{"formula": "Cu (fcc) sigma-7 (321)[-111] symmetric tilt grain boundary with C solute", "case": "area per solute atom of 0.96 nm²", "xc": "RPBE", "remark": "only its sign in r2SCAN was checked against measurements", "Rice-Wang embrittlement energy per solute atom, signed negative for embrittlers and positive for cohesion enhancers, solute not redistributed after cleavage [eV]": 0.16}
{"formula": "Cl at the bcc Mo Σ5 (210)[001] symmetric tilt GB", "case": "area per solute atom of 0.89 nm²", "xc": "r2SCAN meta-GGA", "remark": "only its sign was checked against measurements", "change in ideal work of separation per segregant atom, Rice-Wang thermodynamic model, segregant at its most favourable site on either fracture surface (negative if embrittling) [eV]": -4.12, "change in work of separation per area, solute in the most favourable surface site on either side of the fracture [J/m²]": -0.74}
{"formula": "Al at the (20-21)[1-210] symmetric tilt grain boundary of hcp Ru", "case": "area per solute atom of 0.72 nm²", "xc": "RPBE", "remark": "only its sign in r2SCAN was checked against measurements", "Rice-Wang embrittlement energy per solute atom, signed negative for embrittlers and positive for cohesion enhancers, solute not redistributed after cleavage [eV]": -0.44}
{"formula": "interstitial O at the (112)[1-10] symmetric tilt grain boundary in θ-CuAl2", "case": "area per solute atom of 0.83 nm²", "xc": "RPBE", "remark": "not checked against measurements; the fracture surfaces are metastable", "change in ideal work of separation per segregant atom, Rice-Wang thermodynamic model, segregant at its most favourable site on either fracture surface (negative if embrittling) [eV]": -0.27}